DFT results

Within optB88-vdW//r²SCAN+rVV10, the reaction AcOH → OAc* + H* (by O-H scission, opening one of the surface's Si-O bonds; AcOH = acetic acid) on methylated a-SiO2 slab modeling SiOCH, bearing 2.8 Si-CH3 groups and 1.4 OH groups per nm² (in-plane cell area 1.45 nm²) (remark: r2SCAN+rVV10 missed its lab check on barriers; a lower, reacted state exists; one patch of a glass that a learned potential made; the slab may have a lower form) is found to have a surface reaction barrier starting from the adsorbed state of 1.66 eV. The reaction SiHCl3(g) → SiHCl2* + Cl* (dissociative adsorption; the two halves go to the two atoms of one dimer) at whichever two nearby dimer atoms give the lowest path (bare Si and bare Si) on clean Si(001)-2x1 (in-plane supercell area 2.36 nm²) was studied in r²SCAN+rVV10 (remark: this method missed its lab check on barriers; a barrierless path may exist), where its barrier height referenced to the adsorbed state equals 0.14 eV, its TS energy vs. separated reactants equals -0.26 eV, its reverse activation barrier E_a(rev) equals 2.18 eV and its overall reaction barrier, maximum energy rise from any state to a subsequent state equals 0.14 eV.